Simulation summary

xenotime YPO4 (I41/amd)
functional: revTPSS
calculated smallest direct gap: 6.23 eV
measured: band gap = 8.1 eV